DFT results

When an O atom (bonded to 2 Ga and 1 Zn; 2.72 Å from the defect) at an O vacancy holding two H (charge +2; as one H on metal and a hydroxyl; the missing O was bonded to 3 Ga; nearest metals Ga at 1.5 Å, Zn at 2.9 Å, Ga at 3.0 Å, Ga at 3.0 Å and Ga at 3.0 Å) in a-InGaZnO (In:Ga:Zn = 1:4:1) is calculated with r²SCAN (remark: not checked against measurements; a learned potential made the glass; includes a lasting rearrangement of the glass; without the cell's charged background, about 0.2 eV higher per unit of positive charge; with the core hole its sign may differ), the initial-state O 1s binding-energy shift (relative to its element's mean in the defect-free film) is 0.39 eV and the initial-state O 1s binding-energy shift (relative to the same atom without the defect) is 0.07 eV.
We ran PBEsol on the band of the Si-O stretch of OH bonded to Si (mixed with the bend of OH bonded to Si; motion of the slab's own bonds; the lower in wavenumber of 2 such; one mode per cell) at the reacting site after the step O-H* + Hf(MeCp)2Me(OMe) → O-Hf(MeCp)Me(OMe)* + MeCpH on OH-terminated α-cristobalite SiO2(101) with 4.9 single Si-OH groups per nm² (1.6 nm² per periodic cell) (remark: not checked against measurements; the product may have lower forms) and found that its infrared intensity (per cell, field normal to the surface) is 71 km/mol.
We ran DD-RSH-CAM on Ta replacing Pb in rocksalt lead selenide (space group #225) (remark: a further charge may be stable; this method missed its lab check) and found that its highest stable charge is 3 e and its lowest stable charge is 0.00 e.
We ran harmonic transition-state theory on optB88-vdW//rev-vdW-DF2 on RuF5(ads) → RuF4(ads) + F(ads) on Al-terminated RuAl(100), CH3-precovered at 5.6 nm⁻² (slab cell with a surface area of 1.07 nm²) (remark: the same calculation in rev-vdW-DF2 missed its lab check on clean surfaces' barriers; the layer rearranges into a higher form than its reference, and a lower one may exist; any barrier to entering the layer is left out) and found that its log10 of the reaction probability per collision from the gas (300 °C, if the layer doesn't block it) is 0.0.
We ran r²SCAN+rVV10//rev-vdW-DF2 on the decomposition of WOF* to WF* + O* over silicon-terminated tetragonal WSi2(112) with preadsorbed fluorine (9.6 atoms/nm²) (slab cell with a surface area of 1.24 nm²) (remark: the same calculation in rev-vdW-DF2 missed its lab check on clean surfaces' barriers; the surface itself rearranges; the barrier may be too high, as the path starts above the reactants' lowest state; may include a further rebuilding of the surface) and found that its reverse activation barrier from the separately adsorbed products is 1.79 eV.
When N2 on θ-TaN(0001) capped by one full layer of NH standing in for the next N layer (adsorbed without dissociation, 1.12/nm²) is calculated with r²SCAN+rVV10 (remark: an idealized termination), the net Bader charge on the adsorbate is -0.02 e and the work function change on adsorption is 0.02 eV.
We ran r²SCAN on Mn at the coincidence-site interface joining Ru(0001) to TiN(001) (substitution at the most compressed Ru site, coverage one solute per 1.01 nm², 16 and 11 surface cells matched, relative rotation 4.3°, TiN strained 3.1% and -0.2%) (remark: not checked against measurements; an idealized interface, with no sites tried inside the TiN) and found that its segregation energy from a substitutional site in bulk Ru (negative if bound) is -0.26 eV.
We ran HSE06 on r²SCAN+rVV10 geometries on a parallel bilayer of WSi2N4 in AbBcBbA BcCaCcB stacking (at +2% biaxial strain, sites lettered from the bottom, anions in capitals) (remark: not checked against measurements) and found that its valence band maximum relative to the vacuum above (at Γ) is -5.182 eV, its share of the valence band maximum on layer 1 from the bottom is 96 %, its share of the valence band maximum on layer 2 from the bottom is 4 %, its conduction band minimum relative to the vacuum above (at K) is -3.162 eV, its share of the conduction band minimum on layer 1 from the bottom is 0.00 % and its share of the conduction band minimum on layer 2 from the bottom is 100 %.
We ran PBEsol on polar Pca2₁ ZrO2 with anion-site N at 3.12% and charge-compensating O vacancies at 1.56% of the O sites (in its most stable orientation for a coherent match to the (001) plane of the polar polymorph under +2% biaxial strain, Zr32O61N2 supercell) (remark: not checked against measurements) and found that its shortest edge of the pseudocubic cell is 4.993 Å, its middle edge of the pseudocubic cell is 5.155 Å and its longest edge of the pseudocubic cell is 5.357 Å.
We ran r²SCAN on Pt replacing Hf in ordered Hf0.5Zr0.5O2 (space group #7) (polar orthorhombic, layer-by-layer Hf/Zr ordering on (001), defect charge -4) (remark: such values missed their lab check, which had only other elements; the frozen core may make Hf's shifts 10 to 20% too large) and found that its initial-state Hf 4f binding-energy shift from the perfect crystal (one atom 3.2 Å from the defect's centre) is -0.64 eV and its initial-state Hf 4f binding-energy shift from the perfect crystal (one atom 4.1 Å from the defect's centre) is -0.73 eV.
We ran LAK on r²SCAN geometries on an O atom (neighbours Zn at 1.90 Å (which has 4 O), Zn at 1.91 Å (4 O), In at 2.09 Å (4 O); 2.4 Å from the defect) at an O vacancy with one H 4.1 Å away (charge 0; as H on metal; the missing O was bonded to 1 In, 1 Ga and 1 Zn; the metals nearest to the vacant site are In at 2.2 Å, Zn at 2.3 Å, In at 2.5 Å, Zn at 2.5 Å and Zn at 3.2 Å) in InGaZnO4 quenched into the amorphous state at 3 K ps⁻¹ (remark: not checked against measurements; a learned potential made the glass; the structure isn't a minimum in HSE06; it may ionize in a larger cell; this form is never the stable one in HSE06) and found that its isotropic ¹⁷O hyperfine coupling is -51.2 MHz, its principal ¹⁷O hyperfine value (smallest in size) is -44.4 MHz, its principal ¹⁷O hyperfine value (middle in size) is -44.9 MHz and its principal ¹⁷O hyperfine value (largest in size) is -64.2 MHz.
When Mo at an interstitial site in stibnite (antimony trisulfide) is calculated with DD-RSH-CAM (remark: a lower state may be missing; less sure for a partly filled d or f shell; a charge may not be stable; this method missed its lab check), the transition level above valence band (-2/-3) is 1.53 eV and the transition level below conduction band (-2/-3) is 0.28 eV.
When ZrCl4 + GeH3 → ZrCl3 + GeH3Cl (abstraction, gas phase) is calculated with ωB97X-D3(BJ), the Zr-Cl distance (reacting bond in the first reactant) is 2.31 Å, the Zr-Cl Mayer bond order (reacting bond in the first reactant) is 1.12 and the Hirshfeld charge on the Zr in the first reactant is 0.63 e.
We ran r²SCAN on fluorine substituting for oxygen in amorphous indium gallium zinc oxide (In:Ga:Zn = 3:2:1) (at an O site with original Ga–O bonds of 1.85 and 1.97 Å and In–O bonds of 2.25 and 2.63 Å) (remark: a learned potential made the glass; not checked against measurements; one site in one model) and found that its Fermi level, counted upwards from the conduction band minimum, at which the ion takes two electrons and parts into a neutral O vacancy and a distant ion (charge +1) is 0.74 eV.
We ran r²SCAN+rVV10 on rev-vdW-DF2 geometries on an ordered monolayer of the alkyne C14H26 (R-C≡CH → RCC* + ½ H2, R = dodecyl) on bare Al(111) (3.63 molecules per nm², 1 per cell) (remark: this kind of calculation missed its lab check; such changes were mostly too negative; a thicker slab binds a little more weakly) and found that its change in work function on coating is -1.31 eV.
When a complex of Sc replacing Hf and Nb replacing Hf in monoclinic hafnium oxide (space group #14) (charge -1, spin 1/2, about C1 symmetry, nucleus: Hf with 7 O at 2.02 to 2.26 Å, 3.39 Å from the atom with the most spin) is calculated with HSE06 (remark: hardly checked against measurements for such a metal; the isotropic part lacks core polarization), the principal ¹⁷⁷Hf hyperfine value (smallest in size) is 24.0 MHz, the principal ¹⁷⁷Hf hyperfine value (middle in size) is 24.9 MHz and the principal ¹⁷⁷Hf hyperfine value (largest in size) is 26.1 MHz.